[LAK on r²SCAN geometries] amorphous InGaZnO4, Zn atom (bonded to 4 O; 2.91 Å from the defect) at interstitial H (charge +1; as a hydroxyl; nearest metals Zn at 2.5 Å, Ga at 2.5 Å, In at 2.6 Å, Zn at 2.6 Å and In at 2.9 Å) (remark: such values missed their lab check; a learned potential made the glass; includes a lasting rearrangement of the glass): quadrupole coupling C_Q of ⁶⁷Zn = 21.7 MHz